Simulation summary

We ran GGA-PBEsol on a (010)-oriented ordered InAs$_{0.5}$Sb$_{0.5}$ surface [Cm, #8] (11.4 Å thick film) and found that its surface energy per unit area is 0.4 J m-2. We ran GGA-PBE on a (10$\bar{1}$0)-oriented silicon carbide surface [P6$_3$/mmc, #194] (5.0 Å thick film) and found that its surface energy per unit area is 2.6 J m-2. Measurements on SiC (phase not stated) find a mean surface energy of 2.8 J/m² (ceramic). We ran PET-OMat-S (machine-learned potential) on the (100) surface of ZrGeO4 [I-4m2] (7.7 Å film) and found that its surface energy per unit area is 0.7 J m-2. When the (010) surface of gamma-Y2Si2O7 [P21/c] (16.2 Å film) is calculated with rev-vdW-DF2 (remark: doubtful: it includes the strain energy of another functional's geometry), the surface energy per unit area is 1.2 J m-2. When a (110)-oriented ordered Si$_{1.5}$Ge$_{0.5}$C surface [C222$_1$, #20] (13.6 Å thick film) is calculated with PET-OMAD-S (machine-learned potential), the surface energy per unit area is 1.5 J m-2. When a (110)-oriented D03 TaW$_3$ surface (6.7 Å thick film) is calculated with PET-OMat-S (machine-learned potential), the surface energy per unit area is 3.1 J m-2. We ran PET-OMAD-S+D3(BJ) (machine-learned potential) on a (11$\bar{2}$0)-oriented ordered Mg$_{0.75}$Zn$_{0.25}$O surface [R$\bar{3}$m, #166] (7.5 Å thick film) and found that its surface energy per unit area is 2.7 J m-2. We ran optB88-vdW on a (110)-oriented fcc iridium surface (4.1 Å thick film) (remark: doubtful: it includes the strain energy of another functional's geometry) and found that its surface energy per unit area is 3.1 J m-2. When the (100) surface of TiSiO4 [Cmmm] (12.5 Å film) is calculated with SevenNet-0 (machine-learned potential), the surface energy per unit area is 0.6 J m-2. We ran DFT-LDA on a (110)-oriented aluminum nitride surface [F$\bar{4}$3m, #216] (18.5 Å thick film) and found that its surface energy per unit area is 2.6 J m-2. When a (100)-oriented pyrite-type palladium diselenide surface (12.4 Å thick film) is calculated with PET-OMat-S (machine-learned potential), the surface energy per unit area is 0.2 J m-2. We ran r2SCAN+D3(BJ) on a (100)-oriented ordered MgSn$_{0.5}$Si$_{0.5}$N$_2$ surface [I$\bar{4}$, #82] (9.4 Å thick film) (remark: doubtful: it includes the strain energy of another functional's geometry) and found that its surface energy per unit area is 3.3 J m-2. When a (11$\bar{2}$0)-oriented tantalum hemicarbide surface [R$\bar{3}$m, #166] (6.2 Å thick film) is calculated with GGA-PBE (remark: doubtful: it includes the strain energy of another functional's geometry), the surface energy per unit area is 3.5 J m-2. We ran DFT-LDA on a (100)-oriented theta-alumina surface [C2/m, #12] (17.4 Å thick film) (remark: doubtful: it includes the strain energy of another functional's geometry) and found that its surface energy per unit area is 1.2 J m-2. Experiment gives Al2O3 (phase not stated) a mean surface energy of 0.905 J/m² (face). We ran GGA-PBEsol on the (001) surface of aurostibite (gold diantimonide) (10.0 Å thick film) and found that its surface energy per unit area is 0.4 J m-2. When the (100) surface of YSc2InN4 [I-4m2] (9.3 Å film) is calculated with CHGNet 0.3.0+D3(BJ) (machine-learned potential), the surface energy per unit area is 0.9 J m-2. When a (110)-oriented MnP-type nickel monosilicide surface [Pnma, #62] (8.4 Å thick film) is calculated with MACE-MPA-0 (machine-learned potential), the surface energy per unit area is 1.9 J m-2. When the (100) surface of D023 HfAl3 [I4/mmm] (5.9 Å film) is calculated with GGA-PBE (remark: doubtful: it includes the strain energy of another functional's geometry), the surface energy per unit area is 1.7 J m-2. When a (11$\bar{2}$0)-oriented Cd$_2$ZnSeTe$_2$ surface [P3m1, #156] (4.4 Å thick film) is calculated with WC (remark: doubtful: it includes the strain energy of another functional's geometry), the surface energy per unit area is 0.3 J m-2. We ran GGA-PBE on a (100)-oriented Hf$_3$Zr$_2$TiN$_6$ surface [C2/m, #12] (9.5 Å thick film) (remark: doubtful: it includes the strain energy of another functional's geometry) and found that its surface energy per unit area is 2.6 J m-2. We ran GGA-PBEsol on a (110)-oriented Ni$_2$ZnGa surface [P4/mmm, #123] (6.1 Å thick film) and found that its surface energy per unit area is 1.5 J m-2. When a (001)-oriented beta-tin silicon surface [I4$_1$/amd, #141] (7.2 Å thick film) is calculated with RPBE, the surface energy per unit area is 0.8 J m-2. Experiment gives Si (Fd-3m) a surface energy of 1.24 J/m². We ran PBE+D4 on the (11-20) surface of BaCa2S3 [P-3m1] (8.3 Å film) (remark: doubtful: it includes the strain energy of another functional's geometry) and found that its surface energy per unit area is 0.8 J m-2. We ran PET-OMAD-S (machine-learned potential) on a (100)-oriented PbSi$_2$Ge$_3$ surface [I$\bar{4}$m2, #119] (8.2 Å thick film) and found that its surface energy per unit area is 0.8 J m-2. When a (110)-oriented ScGaAl$_2$P$_4$ surface [P4/mmm, #123] (5.2 Å thick film) is calculated with SevenNet-0 (machine-learned potential), the surface energy per unit area is 0.4 J m-2. We ran MACE-MPA-0 (machine-learned potential) on a (100)-oriented barium selenate surface [Pnma, #62] (13.7 Å thick film) and found that its surface energy per unit area is 0.6 J m-2. We ran GGA-PBE on the (11-20) surface of HgZnSeTe [R3m] (4.4 Å film) and found that its surface energy per unit area is 0.1 J m-2. When a (0001)-oriented TaGeSi surface [P3$_2$12, #153] (11.1 Å thick film) is calculated with GGA-PBEsol, the surface energy per unit area is 2.3 J m-2. When the (010) surface of SnGe2Te3 [Cm] (8.6 Å film) is calculated with DFT-LDA (remark: doubtful: it includes the strain energy of another functional's geometry), the surface energy per unit area is 0.4 J m-2. We ran PBE+U on a (11$\bar{2}$0)-oriented O3-sodium cobalt oxide surface (5.8 Å thick film) (remark: doubtful: it includes the strain energy of another functional's geometry) and found that its surface energy per unit area is 1.9 J m-2. When a (001)-oriented manganese disulfide surface [Pa$\bar{3}$, #205] (5.4 Å thick film) is calculated with SevenNet-0 (machine-learned potential), the surface energy per unit area is 0.6 J m-2. We ran GGA-PBEsol on a (110)-oriented Na$_2$HgSn surface [F$\bar{4}$3m, #216] (7.6 Å thick film) and found that its surface energy per unit area is 0.4 J m-2.